Calculated properties

Compound  Space group  System  Theory  Vacuum work function [eV]
WMo₈(100)  I4/mmm  9.4 Å film  PBEsol  3.98
Ti₃AuAl₂(100)  Cmmm  7.8 Å film  PBEsol  4.11